DFT results

1. CsKSe [F-43m, no. 216], in the CsKS lattice: HSE06+BSE lowest direct exciton binding energy 0.700 eV, optical gap (lowest bright exciton) 2.884 eV, index of refraction n at a wavelength of 589 nm accounting for electron-hole attraction 2.234
2. Sc4P3Se [Pm-3m, no. 221]: TPSS average volume per atom 19 Å3/atom
3. Ag2GeS2Te [Cmc21], +4.5% shear strain between [010] and [001]: HISS minimum optical phonon frequency ω_min at the Γ point (imaginary modes negative) 32.18 cm^-1
4. PF5 [P63/mmc], at 1 GPa: vdW-DF2 average volume per atom 12 Å3/atom
5. W2CSe2 [R-3m, no. 166]: rVV10 average volume per atom 18 Å3/atom
6. Cu2ZrP2 [P-3m1, no. 164], [0001] axis strained uniaxially by +1.5%: DFT (LDA) (remark: without LO-TO splitting) highest-frequency Γ mode without LO–TO splitting 359 cm^-1
7. W3Ge4Si2 [C222, no. 21]: DFT-PBEsol average volume per atom 14 Å3/atom
8. ScV3N4 [Cmmm, no. 65]: DFT-HSE06 average volume per atom 9 Å3/atom
9. Hg2ZnSSe2 [P3m1, no. 156]: PET-MAD-S 1.6 (machine-learned potential) bulk modulus 53 GPa
10. TaVSn [Imma, no. 74]: DFT-r2SCAN minimum optical phonon frequency ω_min at the Γ point (imaginary modes negative) 50.67 cm^-1
11. Ti2MoNi [P4/mmm]: PET-OMAD-S (machine-learned potential) average volume per atom 14 Å3/atom
12. InGa5P5Sb [P3m1, no. 156], -1.2% isotropic strain within the (0001) plane: DFT-r2SCAN strain-induced change in total energy 3.638 meV atom⁻¹, mean biaxial stress (tension positive) -2.204 GPa